DFT results

DFT-PBEsol predicts that CuMoN2 (P63/mmc) has a volume of 9.5 Å³ per atom.

SCAN predicts that cubic K3Sb (Fm-3m) has a lowest optical phonon at the zone centre (negative if imaginary) of 59.27 cm⁻¹.

GFN1-xTB (tight binding) predicts that ordered MoS0.75SeTe0.25 (Pm, No. 6) (under uniaxial strain of +0.5% in the [010] direction) (remark: doubtful: it relaxed to a cell whose proportions differ from the given one's by over 8%) has a volume of 19.2 Å³ per atom.

GW (G0W0@PBE) gives rock-salt KCl (Fm-3m) a calculated smallest direct gap of 7.989 eV. Measurements on it find a band gap of 8.7 eV (single crystal, direct).

DFT-PBEsol predicts that ScGaAl2N4 (Pm) (+4.5% biaxial strain in the (010) plane) has a static dielectric constant of 11.6.

mBJ gives wurtzite cadmium(II) sulfide a calculated smallest direct gap of 2.759 eV. When it is measured, the band gap is 2.42 eV (hexagonal).

SevenNet-l3i5 (machine-learned potential) gives a 2D sheet of SeTeV (isotropic in-plane strain of -1%) an energy relative to the unstrained cell of 1.893 meV/atom and a mean in-plane stress, positive in tension of -0.884 N/m.

DFT-PBE predicts that ordered W0.2Mo0.8 (R-3m, No. 166) has a density of states within about 0.2 eV of the Fermi level of 0.829 states/eV per atom.